Compound, Space group, Case, Method, Remark, Result
MnNiS4, C2/m, "sheet, 2 layers", rVV10, -, cleavage energy E_cl 0.5 J/m^2
ordered In0.75Ga0.25N, P-4m2, "neutral interstitial nitrogen (N_i), 32 atoms per supercell", HISS, doubtful, calculated largest gap near E_F 0.648 eV